intermetallic AgPdZn2 (#123) | PBEsol | isotropically averaged Drude plasma energy 8.077 eV | in-plane Drude plasma frequency 8.261 eV | c-axis Drude plasma frequency 7.697 eV | directionally averaged resistivity–mean free path product 8.018 10⁻¹⁶ Ω m² | product of resistivity and electron mean free path in the ab plane 7.826 10⁻¹⁶ Ω m² | ρ0λ along c 8.433 10⁻¹⁶ Ω m²
intermetallic HfRuRhIn (#216) | PBEsol | isotropically averaged Drude plasma energy 2.306 eV | directionally averaged resistivity–mean free path product 54.97 10⁻¹⁶ Ω m² | Poisson's ratio νH in the Hill approximation 0.288 | vL (polycrystal) 5.139 km/s | polycrystalline transverse sound velocity 2.803 km/s | Debye temperature (elastic) 367.4 K
intermetallic ScZrCo4 (#216) | PBEsol | isotropically averaged Drude plasma energy 3.131 eV | directionally averaged resistivity–mean free path product 11.32 10⁻¹⁶ Ω m² | Poisson's ratio νH in the Hill approximation 0.302 | vL (polycrystal) 6.277 km/s | polycrystalline transverse sound velocity 3.343 km/s | Debye temperature (elastic) 473.8 K
intermetallic ZrNiCu4 (#216), on the lattice of ZrAuCu4 | PBEsol (remark: doubtful: two programs disagree under PBEsol) | isotropically averaged Drude plasma energy 2.365 eV | directionally averaged resistivity–mean free path product 31.61 10⁻¹⁶ Ω m²